Computed values

cubic YN(100)/rhombohedral Al$_{2}$O$_{3}$(0001) junction, lattice match 2 | r2SCAN+rVV10 | work of separation: 1.86 J/m² | shortest distance across: 1.86 Å | interface dipole: 0.116 eV